According to r2SCAN+rVV10, the reaction ZnEt2 → ZnEt* + Et* (dissociative adsorption) on bare Cu2O(111) (simulation cell of area 1.24 nm²) (remark: the reference surface relaxed to a lower form; charges from the smooth valence density) has an effective Bader charge at the TS geometry of the Cu atom taking part in the reaction of 0.45 e, an effective Bader charge at the TS geometry of the O atom taking part in the reaction of -1.12 e, an effective Bader charge at the TS geometry of the Zn atom taking part in the reaction of 0.89 e and an effective Bader charge at the TS geometry of the C atom taking part in the reaction of -0.46 e.